Mo2ZrB4 [C2/m, monoclinic], Ta substituting for Mo, 1 out of 10 | HSE06 hybrid DFT | substitution energy: -1.1 eV